First-principles data

In3GaBi4 in I-42m / PBEsol / ΔH<sub>f</sub>: 0.1 eV per atom
Cr<sub>2</sub>NiAu<sub>3</sub>Pd<sub>2</sub> in #69 / r2SCAN / ΔH<sub>f</sub>: -0.1 eV per atom
Fe<sub>4</sub>Co<sub>2</sub>Al<sub>3</sub>Si<sub>3</sub> in #44 / MACE-MPA-0 (machine-learned potential) / ΔH<sub>f</sub>: -0.5 eV per atom
PtIrNi2Si2 in P3m1 / SCAN / ΔH<sub>f</sub>: -0.5 eV per atom
V<sub>2</sub>Ru<sub>5</sub>Ir in #38 / optB86b-vdW (remark: doubtful: it includes the strain energy of another functional's geometry) / ΔH<sub>f</sub>: -0.2 eV per atom
HfPtS<sub>3</sub>Te in #156 / r2SCAN (remark: doubtful: it includes the strain energy of another functional's geometry) / ΔH<sub>f</sub>: -1.1 eV per atom
Cd<sub>2</sub>ZnSeSTe in #5 / WC (remark: doubtful: it includes the strain energy of another functional's geometry) / ΔH<sub>f</sub>: -0.5 eV per atom
BeCdGe<sub>2</sub>As<sub>4</sub> in #82 / r2SCAN+SOC / ΔH<sub>f</sub>: -0.2 eV per atom
Y<sub>2</sub>HfN<sub>3</sub> in #139 / r2SCAN / ΔH<sub>f</sub>: -1.9 eV per atom
CaCO<sub>3</sub> (calcium carbonate) in #44 / rSCAN (remark: doubtful: it includes the strain energy of another functional's geometry) / ΔH<sub>f</sub>: -2.4 eV per atom [experiment: CaCO3 (calcite, R-3c): formation enthalpy = -1206.9 kJ/mol (298 K)]
SrMgAgSn<sub>2</sub> in #119 / OFR2 / ΔH<sub>f</sub>: -0.5 eV per atom
MnFePt2 in I-4m2 / HSE06 / ΔH<sub>f</sub>: -0.6 eV per atom
CdSc<sub>2</sub>O<sub>4</sub> in #111 / MS2 (remark: doubtful: it includes the strain energy of another functional's geometry) / ΔH<sub>f</sub>: -2.6 eV per atom
Pb<sub>3</sub>SnO in #221 / PBEsol / ΔH<sub>f</sub>: -0.3 eV per atom
Na<sub>2</sub>YBiTe<sub>2</sub>Se<sub>2</sub> in #10 / PBEsol / ΔH<sub>f</sub>: -1.1 eV per atom
La<sub>2</sub>Pd<sub>3</sub>Ge in #166 / PET-OMat-S (machine-learned potential) / ΔH<sub>f</sub>: -0.8 eV per atom
TaNiGe in #186 / LDA / ΔH<sub>f</sub>: -0.4 eV per atom
YAgSi in #186 / MS-PBEl / ΔH<sub>f</sub>: -0.6 eV per atom
Mg6In2O in P4/mmm / HSE06 / ΔH<sub>f</sub>: -0.6 eV per atom
Mg<sub>2</sub>ZrSO<sub>3</sub> in #8 / LDA / ΔH<sub>f</sub>: -2.7 eV per atom
D022 NbAl3 in I4/mmm / OFR2 / ΔH<sub>f</sub>: -0.5 eV per atom
BaCuSi in #194 / BLYP / ΔH<sub>f</sub>: -0.4 eV per atom
Pb5Se3Te2 in R3m / LDA (remark: doubtful: it includes the strain energy of another functional's geometry) / ΔH<sub>f</sub>: -0.2 eV per atom
ScFBrI in R3m / r2SCAN+rVV10 (remark: doubtful: it includes the strain energy of another functional's geometry) / ΔH<sub>f</sub>: -2.6 eV per atom